Simulation summary

We ran DFT (PBEsol) on B8 Hf1 V3 in P6/mmm, No. 191 and found that its lowest q = 0 optical phonon frequency ν_opt (minus sign if imaginary) is 135.7 cm⁻¹, its ρab (phonon-limited, 300 K) is 8.284 μΩ-cm, its phonon-limited resistivity along the c axis at 300 K is 17.31 μΩ-cm, its EPC constant λ is 0.276 and its electron mean free path λ (300 K) is 11.31 nm.
We ran HSE12+SOC on Ag2 Au1 Sn1 in P4/mmm, No. 123 and found that its lowest q = 0 optical phonon frequency ν_opt (minus sign if imaginary) is 64.03 cm⁻¹.
We ran DFT (PBEsol) on Al2 As2 In1 N1 in Cm, No. 8 and found that its lowest q = 0 optical phonon frequency ν_opt (minus sign if imaginary) is 61.00 cm⁻¹.
When Ca1 S1 Sc1 Se1 in R3m, No. 160 is calculated with HSE06 hybrid DFT, the lowest q = 0 optical phonon frequency ν_opt (minus sign if imaginary) is 173.4 cm⁻¹.
When CdMgPt2Al in I-4m2 is calculated with r2SCAN meta-GGA, the lowest q = 0 optical phonon frequency ν_opt (minus sign if imaginary) is 70.68 cm⁻¹.
We ran r2SCAN meta-GGA on Mg2Si (magnesium silicide) in Fm-3m, No. 225 (ε_[001] = +1.2%, uniaxial) and found that its lowest q = 0 optical phonon frequency ν_opt (minus sign if imaginary) is 253.5 cm⁻¹.
We ran PET-OMat-S (machine-learned potential) on Ge1 Pt2 Si1 Zr2 in R3m, No. 160 and found that its lowest q = 0 optical phonon frequency ν_opt (minus sign if imaginary) is 75.86 cm⁻¹.
We ran DFT (PBEsol) on Ba2 Li1 O4 Sc1 in P4/mmm, No. 123 and found that its lowest q = 0 optical phonon frequency ν_opt (minus sign if imaginary) is 68.43 cm⁻¹, its ⟨ε∞⟩ is 4.363, its n_avg (long-wavelength limit, mean over directions) is 2.089 and its birefringence n∥ − n⊥ relative to the optic axis is -0.120.
When Cs2SrMg2S4 in C2/m (-1.6% biaxial strain in the (001) plane) is calculated with HSE06 hybrid DFT, the lowest q = 0 optical phonon frequency ν_opt (minus sign if imaginary) is 37.78 cm⁻¹.
When O6 Pb1 Sr2 Zr1 in Pm, No. 6 is calculated with HSE06 hybrid DFT, the lowest q = 0 optical phonon frequency ν_opt (minus sign if imaginary) is 54.04 cm⁻¹.
When Cd6 S4 Se1 Te1 in P3m1, No. 156 is calculated with PET-OMat-S (machine-learned potential), the lowest q = 0 optical phonon frequency ν_opt (minus sign if imaginary) is 21.52 cm⁻¹, the average κL at 300 K is 3.696 W/(m K), the lattice contribution to the thermal conductivity normal to the c axis at 300 K is 3.871 W/(m K), the c-axis phonon thermal conductivity κph at T = 300 K is 3.345 W/(m K) and the Tr(κL)/3 at 300 K with zero isotopic mass variance is 3.764 W/(m K).
We ran r2SCAN meta-GGA on C40 tantalum digermanide (at p = 15 GPa) and found that its lowest q = 0 optical phonon frequency ν_opt (minus sign if imaginary) is 80.00 cm⁻¹.
When KTaO3 in Pm-3m (+1.8% shear strain between [001] and [110]) is calculated with r2SCAN meta-GGA (remark: doubtful: two programs disagree under PBEsol), the lowest q = 0 optical phonon frequency ν_opt (minus sign if imaginary) is -46.96 cm⁻¹.
We ran r2SCAN meta-GGA on Ba2In2O5 (barium indate) in Ima2, No. 46 and found that its lowest q = 0 optical phonon frequency ν_opt (minus sign if imaginary) is 79.66 cm⁻¹, its ⟨ε∞⟩ is 4.164 and its n_avg (long-wavelength limit, mean over directions) is 2.041.
When Mo4WRu3 in P4/mmm is calculated with MACE-MPA-0 (machine-learned potential), the lowest q = 0 optical phonon frequency ν_opt (minus sign if imaginary) is -60.52 cm⁻¹.
When Zr2Si (dizirconium silicide) in I4/mcm, No. 140 is calculated with HSE06 hybrid DFT, the lowest q = 0 optical phonon frequency ν_opt (minus sign if imaginary) is 151.4 cm⁻¹.